SrTaIr2Al (I-4m2) was studied in PET-OMat-S (machine-learned potential) (remark: without LO-TO splitting), where its highest Γ-point phonon frequency equals 295 cm^-1. K1 Rh1 Te2 (R3m, no. 160) was studied in SevenNet-l3i5 (machine-learned potential) (remark: without LO-TO splitting), where its highest Γ-point phonon frequency equals 146 cm^-1.